First-principles data

When the reaction C6H6N* + H* → aniline at a full inhibitor layer of aniline (bound by aniline + NH2* → C6H6N* + NH3; 3.8 per nm²) on amino-functionalized HfO2(001) (monoclinic phase, μ-NH2 coverage 3.8/nm², μ-OH coverage 3.8/nm²) (simulation cell cross-section 1.06 nm²) is calculated with r2SCAN+rVV10 (remark: this method missed its lab check on layers' densities and losses; the slab has a lower form), the activation barrier is 0.87 eV, the reaction energy (to the adsorbed products) is 0.03 eV, the reaction energy (to the separated products) is 1.73 eV and the desorption energy of the gaseous product is 1.70 eV.